Computed values

amorphous SiO₂ surface with an OH density of 4.1 nm⁻², reaction [C2HN3]H* + RuO4 → [C2HN3]ORuO2(OH)* at a full inhibitor layer of 1,2,4-triazole (bound by triazole + OH* → C2H2N3* + H2O; 3.4 per nm²), 1.45 nm² surface unit cell / r2SCAN+rVV10 (remark: one patch of a glass that a learned potential made; the slab has a lower form) / q_B(reacting C, TS) from Bader charge analysis: 0.99 e / q_B(reacting H, TS) from Bader charge analysis: 0.27 e